DFT results

We ran r2SCAN on GaBiS2 [P2/c] and found that its calculated electronic band gap is 0.00 eV. We ran HSEsol+SOC on Sc3Zn2Ga [P-3m1, No. 164] ((0001) in-plane biaxial strain of +0.8%) and found that its calculated electronic band gap is 0.00 eV. We ran LDA on K2HgSnTe4 [I-42m, No. 121] and found that its calculated electronic band gap is 0.15 eV. We ran PBEsol on ZrCo4Sn [F-43m, No. 216] and found that its calculated electronic band gap is 0.00 eV. When Ru3Zn [P-6m2, No. 187] (+2% biaxial strain in (10-10), no Poisson relaxation) is calculated with HISS, the calculated electronic band gap is 0.00 eV. When SrRuIrAs2 [I-4m2, No. 119] is calculated with HISS, the calculated electronic band gap is 0.00 eV. When TaIrSi [F-43m, No. 216] (uniaxial [111] strain of -4.5%) is calculated with PBEsol, the calculated electronic band gap is 0.58 eV. We ran optB88-vdW on Fe6Co2NiSi3 [Imm2, No. 44] and found that its calculated electronic band gap is 0.00 eV. We ran HSE06 on ScAl3N4 [P3m1, No. 156] and found that its calculated electronic band gap is 4.23 eV. We ran HSE06 on NaCuGa2O4 [P-6m2] (remark: doubtful) and found that its calculated electronic band gap is 0.77 eV. We ran HSE06 on TiNbSiC [P-6m2, No. 187] (in the TiNbGaC lattice) and found that its calculated electronic band gap is 0.00 eV. We ran HSE06 on LaAlWO6 [P312, No. 149] and found that its calculated electronic band gap is 4.60 eV.